With DFT-PBE, we obtain for BaSnZr2O6 in Pmm2 (-3.6% biaxial strain in the (010) plane) a d_max from Sn to its first coordination shell of 2.369 angstrom and a relative change in the (010) interplanar spacing of 2.894 %.
With DFT-PBE, we obtain for trigonal MgCdZn2O4 in P3m1, No. 156 a Debye temperature from elastic wave velocities of 356.1 K.